Q: What does BEEF-vdW on rescaled rev-vdW-DF2 geometries give for hydrogen ingress at the Al/Rh-terminated (110) face of RhAl (10.6 hydrogen adatoms per square nanometer (8 per cell), all left on the surface but the most weakly bound, which moves from its best surface site to its best buried site no deeper than 2.15 Å) (remark: not checked against measurements)?
A: The overall barrier (without zero-point energy) is 1.19 eV.

Task: estimate the r2SCAN-D4//PBE0-D3(BJ) result for the gas-phase reaction LaCp2(CF3) → LaCp2 + CF3 (remark: not checked against measurements).
Answer: bond dissociation enthalpy at 298 K 314.9 kJ/mol

Task: estimate the ωB97M-V//PBE0-D3(BJ) result for gaseous VBr3 (remark: the program warned about an electronic state).
Answer: ground-state spin multiplicity 3

Task: estimate the HSE06 on r2SCAN geometries result for a Ga atom (bonded to 4 O; to 5 O without the defect; 2.38 Å from the defect) at an O vacancy holding two H (charge +2; as one H on metal and a hydroxyl; the missing O was bonded to 3 In and 1 Ga; nearest metals In at 2.2 Å, In at 2.2 Å, In at 2.3 Å, Ga at 2.4 Å and In at 3.1 Å) in amorphous oxide with a metal composition of In:Ga:Zn = 4:1:1 (remark: such values missed their lab check; a learned potential made the glass; the sign means little, as η is near 1).
Answer: quadrupole coupling C_Q of ⁷¹Ga 13.5 MHz

Task: estimate the PBE0-D3(BJ)//ωB97X-D3(BJ) result for the gas-phase dissociative ionization e⁻ + RhCp(SMe2) → RhCp + Me2S⁺ + 2 e⁻ (remark: not checked against measurements; a ground state's spin is unsure).
Answer: thermochemical threshold energy at 0 K 9.81 eV

Task: estimate the r2SCAN+rVV10 result for a free-standing (101) film of 8 cation layers cut from polar orthorhombic (Pca21) HfO2 (polar axis c, in-plane lattice relaxed, with areas as cut, with 1 × (OH⁻ added on the positive face and H⁺ added on the negative face) per 36 Å² cell) (remark: not checked against measurements).
Answer: surface energy (mean of both faces, relative to the crystal and free H2O at 0 K) 1.46 J/m², energy relative to the bulk monoclinic (P21/c) phase and free H2O at 0 K 460.4 meV per cation and energy of the crystal that it was cut from relative to the bulk monoclinic (P21/c) phase 44.8 meV per cation

Q: What does PBEsol on HSE06 geometries give for a nitrogen-on-oxygen substitution in magnesium monoxide (charge +1, spin 1, about D3d symmetry, nucleus: O with 6 Mg at 2.09 to 2.11 Å, 5.94 Å from the atom with the most spin, mean of 6 alike)?
A: The isotropic ¹⁷O hyperfine coupling a is -0.18 MHz, the axial ¹⁷O hyperfine coupling b (A∥ = a + 2b) is -0.58 MHz, the quadrupole coupling eQVzz/h of ¹⁷O is -0.23 MHz and the net spin on the atom (in its Voronoi cell) is 0.007 electrons.

Q: What does harmonic transition-state theory on rev-vdW-DF2 give for the surface step Si3H8* + Cl* → SiH3SiH2SiH2* + HCl* on the Ni/Si-terminated (111) face of NiSi (remark: this method missed its lab check on barriers)?
A: The log10 of the forward rate constant in s⁻¹ (200 °C, per site at unit coverages) is -0.5, the log10 of the forward rate constant in s⁻¹ (300 °C, per site at unit coverages) is 1.6, the log10 of the forward rate constant in s⁻¹ (400 °C, per site at unit coverages) is 3.1 and the log10 of the backward rate constant in s⁻¹ (300 °C, per site at unit coverages) is 7.5.

Task: estimate the LAK on r2SCAN geometries result for a Ga atom (bonded to 4 O; 3.47 Å from the defect) at an O vacancy holding one H (charge +1; as H on metal; the missing O was bonded to 3 Ga; nearest metals Ga at 1.8 Å, Ga at 1.8 Å, Ga at 2.2 Å, Ga at 3.5 Å and Ga at 3.9 Å) in amorphous In-Ga oxide (In:Ga = 1:5) (remark: such values missed their lab check; a learned potential made the glass; the sign means little, as η is near 1).
Answer: quadrupole coupling C_Q of ⁷¹Ga 18.8 MHz

Q: What does HSE06 ΔSCF give for the mean line of the regular Si atoms inside the Si in a stack of SiO2 on Si(110) (remark: one small model of the interface)?
A: The core-level Si 2p binding energy (from the valence band maximum of Si, calibrated to one measured line) is 99.14 eV.

Q: What does RPBE on r2SCAN+rVV10 geometries give for a SrRuO3/t-BaTiO3 (P4mm)/SrRuO3 (001) junction with RuO2-terminated electrodes at zero bias (short circuit) (17 cation planes thick, ending in BaO, cubic perovskite SrRuO3 strained to fit the film, abrupt single-domain model, with Pb in place of all the outermost cations at its top interface, polarized toward the top interface) (remark: not checked against measurements; sensitive to spin; a band edge may be pinned at the Fermi level; sensitive to spin in the reference capacitor)?
A: The shift of the top interface's electron barrier from the stoichiometric interface's is 0.04 eV.

Task: estimate the r2SCAN+rVV10 result for Ag on In's site in zinc-blende InAs (F-43m) (remark: the spin is unsure).
Answer: unpaired electrons (charge -1) 1 and local moment on the Ag atom (charge -1, in its PAW sphere) 0.09 μB

Q: What does r2SCAN-D4//ωB97X-D3(BJ) give for the gas-phase dissociative ionization e⁻ + HfCpH3 → HfCpH2⁺ + H + 2 e⁻ (remark: not checked against measurements)?
A: The thermochemical threshold energy at 0 K is 9.65 eV.

Task: estimate the r2SCAN+rVV10 result for Cr-substituted AlN in the zinc blende structure, with a Cr cation site fraction of 33.3% (no applied stress, one SQS realization with cell contents Al32Cr16N48) (remark: not checked against measurements; a structure has almost no gap, so the k-mesh may be too coarse; an electronic state is unsure).
Answer: energy relative to the wurtzite phase 3.2 meV per formula unit

Task: estimate the r2SCAN result for an In atom (neighbours O at 2.12, 2.13, 2.17, 2.27 and 2.34 Å; nearest metal Ga at 3.02 Å; 2.17 Å from the defect) with the most spin in its sphere at an O vacancy (charge +1; the missing O was bonded to 2 In and 2 Zn; nearest metals Zn at 1.8 Å, In at 2.2 Å, In at 2.5 Å, Zn at 2.6 Å and Ga at 3.3 Å) in amorphous oxide with a metal composition of In:Ga:Zn = 1:1:2 (remark: not checked against measurements; a learned potential made the glass; this method's Ga and In couplings were 30 to 70% too small in two measured radicals; the isotropic part lacks core polarization; this form is never the stable one in HSE06).
Answer: isotropic ¹¹⁵In hyperfine coupling 1260 MHz, principal ¹¹⁵In hyperfine value (smallest in size) 1211 MHz, principal ¹¹⁵In hyperfine value (middle in size) 1213 MHz and principal ¹¹⁵In hyperfine value (largest in size) 1357 MHz

Task: estimate the r2SCAN+rVV10 result for Pca2₁ ZrO2 with 6.25% Ga on cation sites, compensated by vacancies on 1.56% of O sites ((001) layer strained biaxially by -1%, random alloy modelled by a single Zr30Ga2O63 SQS, no domain walls, long axis as 1 and polarization direction as 3, fluorite taken as the nonpolar reference) (remark: not checked against measurements).
Answer: piezoelectric constant d33,f of a clamped film (along its normal) -2.31 pm/V